[HSE06] Sn3PbSe2Te2 (space group Imm2, no. 44) (remark: doubtful: it includes the strain energy of another functional's geometry): enthalpy of mixing ΔH_mix from the I41/amd end members Pb2SeTe and Sn2SeTe = 1.643 meV atom⁻¹
[WC] SnPbSeTe (space group I-4m2, no. 119) (remark: doubtful: it includes the strain energy of another functional's geometry): enthalpy of mixing ΔH_mix from the I41/amd end members Pb2SeTe and Sn2SeTe = 3.127 meV atom⁻¹